Compound & System & Method & Remark & Result \\
\hline
OH/H-terminated Si(100)-(2×1) (one of each per dimer, all OH on the same side of the dimer row) & F atom (bonded to Si; one of 2 alike) of intact adsorbed SiF2, coverage 0.85 per nm² & r²SCAN on r²SCAN+rVV10 geometries & the surface is metastable, as it has a lower form; at best metastable, as a reacted form is lower & Bader charge of F (ground state) -0.89 e; Bader charge of F (with the core hole, counting its charge) -0.07 e; adsorbate's gain of Bader electrons with the core hole (which overstates the charge transfer) 0.12; range of the initial-state F 1s shifts over the like atoms (highest less lowest) 0.17 eV \\
TiN(111) with a full NH adlayer extending the nitrogen sublattice & F atom (bonded to Ti of the surface) of reacted NF3 (split into F2HN (with H from the slab, with no bond to the surface) and F (on Ti)), coverage 1.08 per nm² & r²SCAN on r²SCAN+rVV10 geometries & an idealized termination; other products may be lower & Bader charge of F (ground state) -0.67 e; Bader charge of F (with the core hole, counting its charge) 0.02 e; adsorbate's gain of Bader electrons with the core hole (which overstates the charge transfer) 0.33 \\
clean anatase TiO$_2$(101) & F atom (bonded to Ti of the surface; F-surface Ti 1.75 Å) of reacted XeF2 (split into Xe (with no bond to the surface) and 2 × F (on Ti)), coverage 0.86 per nm² & r²SCAN on r²SCAN+rVV10 geometries & other products may be lower & Bader charge of F (ground state) -0.60 e; Bader charge of F (with the core hole, counting its charge) 0.05 e; adsorbate's gain of Bader electrons with the core hole (which overstates the charge transfer) 0.32 \\
amorphous HfO$_2$ with 6.7 OH groups/nm² & F atom (bonded to Si, and to Hf of the surface) of intact adsorbed SiF2, coverage 0.84 per nm² & r²SCAN on r²SCAN+rVV10 geometries & one small patch, and a learned potential made the glass & Bader charge of F (ground state) -0.87 e; Bader charge of F (with the core hole, counting its charge) -0.08 e; adsorbate's gain of Bader electrons with the core hole (which overstates the charge transfer) 0.13 \\
adsorbate-free Cu (100) facet & F atom (bonded to 2 Cu of the surface; F-surface Cu 2.05 to 2.10 Å; one of 2 alike) of reacted SF6 (split into F3S (with no bond to the surface) and 3 × F (on Cu)), coverage 0.99 per nm² & r²SCAN on r²SCAN+rVV10 geometries & other products may be lower & Bader charge of F (ground state) -0.70 e; Bader charge of F (with the core hole, counting its charge) -0.06 e; adsorbate's gain of Bader electrons with the core hole (which overstates the charge transfer) 0.39 \\